Calculated properties

formula, symmetry, functional, result
LiFe3O4, P-1, r²SCAN+U, Fe 3d PDOS per atom integrated over occupied states 6.0; centroid of the occupied Fe 3d PDOS (E_VBM = 0) -4.84 eV; O 2p PDOS per atom integrated over occupied states 5.3; centroid of the occupied O 2p PDOS (E_VBM = 0) -4.35 eV
Bi3CuS5, C2/m, r²SCAN, Bi 6s PDOS per atom integrated over occupied states 2.0; centroid of the occupied Bi 6s PDOS (E_VBM = 0) -10.93 eV; Bi 6p PDOS per atom integrated over occupied states 2.2; Cu 3d PDOS per atom integrated over occupied states 9.7; centroid of the occupied Cu 3d PDOS (E_VBM = 0) -1.61 eV; S 3p PDOS per atom integrated over occupied states 4.7
orthorhombic Zr-Mn-Fe compound Zr₂Mn₃Fe, "Ama2, orthorhombic", r²SCAN, Zr 4d PDOS per atom integrated over occupied states 3.2; mean energy of the filled zirconium 4d states measured from the Fermi level -1.77 eV; Mn 3d PDOS per atom integrated over occupied states 5.7; mean energy of the filled manganese 3d states measured from the Fermi level -2.67 eV; Fe 3d PDOS per atom integrated over occupied states 6.7; mean energy of the filled iron 3d states measured from the Fermi level -2.48 eV
Cs3K3HgF8, R-3m, r²SCAN, F 2p PDOS per atom integrated over occupied states 5.8; centroid of the occupied F 2p PDOS (E_VBM = 0) -1.29 eV
Mg6PdIn2, P-62m, r²SCAN, Pd 4d PDOS per atom integrated over occupied states 9.7; mean energy of the filled palladium 4d states measured from the Fermi level -3.37 eV; In 5s PDOS per atom integrated over occupied states 1.6; mean energy of the filled indium 5s states measured from the Fermi level -5.59 eV; In 5p PDOS per atom integrated over occupied states 3.4; mean energy of the filled indium 5p states measured from the Fermi level -2.55 eV
Ba2RuCuGa6, R-3m, r²SCAN, Ba 5p PDOS per atom integrated over occupied states 5.9; mean energy of the filled barium 5p states measured from the Fermi level -13.96 eV; Ru 4d PDOS per atom integrated over occupied states 7.6; mean energy of the filled ruthenium 4d states measured from the Fermi level -2.47 eV; Cu 3d PDOS per atom integrated over occupied states 9.7; mean energy of the filled copper 3d states measured from the Fermi level -3.68 eV
monoclinic C₉H₁₂N₂O₅, "P2₁, monoclinic", r²SCAN+rVV10, N 2p PDOS per atom integrated over occupied states 3.0; centroid of the occupied N 2p PDOS (E_VBM = 0) -7.07 eV
tetragonal TlBO₂, "P4₁, tetragonal", r²SCAN, O 2p PDOS per atom integrated over occupied states 4.9; centroid of the occupied O 2p PDOS (E_VBM = 0) -3.36 eV
rhombohedral CaBiGa₂O₆ (calcium bismuth gallium oxide), "R3, rhombohedral", r²SCAN, Bi 6s PDOS per atom integrated over occupied states 1.5; centroid of the occupied Bi 6s PDOS (E_VBM = 0) -8.64 eV; Bi 6p PDOS per atom integrated over occupied states 1.3; centroid of the occupied Bi 6p PDOS (E_VBM = 0) -4.00 eV; Ga 4s PDOS per atom integrated over occupied states 0.5; centroid of the occupied Ga 4s PDOS (E_VBM = 0) -6.34 eV
RhAl8, I4/mmm, r²SCAN, Rh 4d PDOS per atom integrated over occupied states 8.4; mean energy of the filled rhodium 4d states measured from the Fermi level -3.23 eV; Al 3p PDOS per atom integrated over occupied states 2.1; mean energy of the filled aluminum 3p states measured from the Fermi level -4.54 eV
monoclinic Sc-Co-Sn compound Sc₃Co₂Sn₄, "C2/m, monoclinic", r²SCAN, Sc 3d PDOS per atom integrated over occupied states 1.9; mean energy of the filled scandium 3d states measured from the Fermi level -1.79 eV; Co 3d PDOS per atom integrated over occupied states 7.9; mean energy of the filled cobalt 3d states measured from the Fermi level -2.10 eV; Sn 5s PDOS per atom integrated over occupied states 1.4; mean energy of the filled tin 5s states measured from the Fermi level -7.93 eV
Rb3Ce3PuS8, R-3m, r²SCAN+rVV10, Rb 4p PDOS per atom integrated over occupied states 6.0; mean energy of the filled rubidium 4p states measured from the Fermi level -11.31 eV; Ce 5d PDOS per atom integrated over occupied states 1.8; Ce 4f PDOS per atom integrated over occupied states 1.1; mean energy of the filled cerium 4f states measured from the Fermi level -0.59 eV; Pu 6d PDOS per atom integrated over occupied states 2.1
monoclinic Hf₂TiPd₄P₄ (hafnium titanium palladium phosphide), "Pm, monoclinic", r²SCAN, Hf 5d PDOS per atom integrated over occupied states 3.1; mean energy of the filled hafnium 5d states measured from the Fermi level -3.50 eV; Ti 3d PDOS per atom integrated over occupied states 2.9; mean energy of the filled titanium 3d states measured from the Fermi level -2.41 eV; Pd 4d PDOS per atom integrated over occupied states 9.2; mean energy of the filled palladium 4d states measured from the Fermi level -4.08 eV
monoclinic LiSeH·H₂O, "C2/m, monoclinic", r²SCAN+rVV10, O 2p PDOS per atom integrated over occupied states 5.0; centroid of the occupied O 2p PDOS (E_VBM = 0) -5.37 eV; H 1s PDOS per atom integrated over occupied states 0.5; centroid of the occupied H 1s PDOS (E_VBM = 0) -6.16 eV; Se 4p PDOS per atom integrated over occupied states 4.8; centroid of the occupied Se 4p PDOS (E_VBM = 0) -1.21 eV
triclinic Ba₅Pu₂O₁₂ (barium plutonium oxide), "P1̄, triclinic", r²SCAN+U, O 2p PDOS per atom integrated over occupied states 4.8; centroid of the occupied O 2p PDOS (E_VBM = 0) -1.62 eV
orthorhombic Ca-Mg-Au compound CaMg₂Au, "Cmcm, orthorhombic", r²SCAN, Au 5d PDOS per atom integrated over occupied states 9.8; mean energy of the filled gold 5d states measured from the Fermi level -5.08 eV
orthorhombic Mg-In-Sn compound Mg₂InSn₂, "Cmmm, orthorhombic", r²SCAN, In 5s PDOS per atom integrated over occupied states 1.4; mean energy of the filled indium 5s states measured from the Fermi level -5.32 eV; In 5p PDOS per atom integrated over occupied states 2.4; mean energy of the filled indium 5p states measured from the Fermi level -2.96 eV; Sn 5s PDOS per atom integrated over occupied states 1.6; mean energy of the filled tin 5s states measured from the Fermi level -7.18 eV
monoclinic Ni₅(TeO₃)₄Cl₂, "C2/c, monoclinic", r²SCAN+U+rVV10, Ni 3d PDOS per atom integrated over occupied states 8.2; centroid of the occupied Ni 3d PDOS (E_VBM = 0) -2.72 eV; Te 5s PDOS per atom integrated over occupied states 1.3; centroid of the occupied Te 5s PDOS (E_VBM = 0) -8.40 eV; Te 5p PDOS per atom integrated over occupied states 1.9; centroid of the occupied Te 5p PDOS (E_VBM = 0) -4.36 eV
monoclinic Al₈O₅(BO₄)(BO₃)₃, "C2/m, monoclinic", r²SCAN, Al 3p PDOS per atom integrated over occupied states 0.7; centroid of the occupied Al 3p PDOS (E_VBM = 0) -4.63 eV; B 2p PDOS per atom integrated over occupied states 1.0; centroid of the occupied B 2p PDOS (E_VBM = 0) -5.43 eV; O 2p PDOS per atom integrated over occupied states 5.1; centroid of the occupied O 2p PDOS (E_VBM = 0) -3.64 eV
orthorhombic Ba-Sr-Bi compound Ba₅Sr₅Bi₆, "Amm2, orthorhombic", r²SCAN+rVV10, Ba 5p PDOS per atom integrated over occupied states 6.0; mean energy of the filled barium 5p states measured from the Fermi level -14.25 eV; Bi 6s PDOS per atom integrated over occupied states 1.8; mean energy of the filled bismuth 6s states measured from the Fermi level -10.42 eV; Bi 6p PDOS per atom integrated over occupied states 4.9; mean energy of the filled bismuth 6p states measured from the Fermi level -1.93 eV
orthorhombic Pt-Cu-Au-Zn compound PtCu₂AuZn₄, "Pmm2, orthorhombic", r²SCAN, Pt 5d PDOS per atom integrated over occupied states 9.4; mean energy of the filled platinum 5d states measured from the Fermi level -3.64 eV; Cu 3d PDOS per atom integrated over occupied states 9.8; mean energy of the filled copper 3d states measured from the Fermi level -3.13 eV; Au 5d PDOS per atom integrated over occupied states 9.8; mean energy of the filled gold 5d states measured from the Fermi level -5.53 eV
tetragonal Ni-Pd-Pt compound Ni₄PdPt₄, "I4/mmm, tetragonal", r²SCAN, Ni 3d PDOS per atom integrated over occupied states 8.7; mean energy of the filled nickel 3d states measured from the Fermi level -2.14 eV; Pd 4d PDOS per atom integrated over occupied states 9.3; mean energy of the filled palladium 4d states measured from the Fermi level -3.34 eV; Pt 5d PDOS per atom integrated over occupied states 9.0; mean energy of the filled platinum 5d states measured from the Fermi level -3.57 eV
orthorhombic Nb-W compound NbW₂, "Fmmm, orthorhombic", r²SCAN, Nb 4d PDOS per atom integrated over occupied states 4.3; mean energy of the filled niobium 4d states measured from the Fermi level -2.09 eV; W 5d PDOS per atom integrated over occupied states 4.9; mean energy of the filled tungsten 5d states measured from the Fermi level -2.62 eV
tetragonal Cs₃In₂I₅Br₂, "I4/mmm, tetragonal", r²SCAN+rVV10, Cs 5p PDOS per atom integrated over occupied states 6.0; mean energy of the filled cesium 5p states measured from the Fermi level -9.19 eV; In 5s PDOS per atom integrated over occupied states 1.4; mean energy of the filled indium 5s states measured from the Fermi level -4.86 eV; In 5p PDOS per atom integrated over occupied states 1.5; I 5p PDOS per atom integrated over occupied states 5.4